Rb3NdTm2Te6 in C2/m
functional: r2SCAN+rVV10
mean electron mass: 0.49 m_e

KMg3Pd(AsO4)3 in C2/c
functional: r2SCAN meta-GGA
mean electron mass: 13.00 m_e

high-temperature lithium tetrahydroborate
functional: r2SCAN meta-GGA
mean electron mass: 1.10 m_e

Ta3SeBr4Cl3 in P3m1
functional: r2SCAN+rVV10
mean electron mass: 2.90 m_e

TlBi3O4I2 in Amm2
functional: r2SCAN meta-GGA
mean electron mass: 0.35 m_e

Gd3Bi5O12 in I-43m
functional: r2SCAN meta-GGA
mean electron mass: 2.40 m_e

Rb2CaCrCl6 in I4/mmm
functional: r2SCAN+U+rVV10
mean electron mass: 2.20 m_e

C13H10N2O6S in P-1
functional: r2SCAN+rVV10
mean electron mass: 6.50 m_e

BaSrAm2O6 in P2_1/m
functional: r2SCAN meta-GGA
mean electron mass: 4.30 m_e

Zr3Pd4Bi2Sb2 in I-42m
functional: r2SCAN meta-GGA
mean electron mass: 0.72 m_e

NaAl5Ti2O12 in Pbam
functional: r2SCAN meta-GGA
mean electron mass: 7.60 m_e

Ba8Cr3N8 in C2/m
functional: r2SCAN meta-GGA
mean electron mass: 3.50 m_e

CsNa2Sb in Pmmn
functional: r2SCAN+rVV10
mean electron mass: 0.17 m_e

RbAgAuBr6 in P1
functional: r2SCAN+rVV10
mean electron mass: 5.60 m_e

CsCr(AsO4)2 in C2/m
functional: r2SCAN+U
mean electron mass: 2.10 m_e

LaCuTeS in R-3m
functional: r2SCAN+rVV10
mean electron mass: 0.32 m_e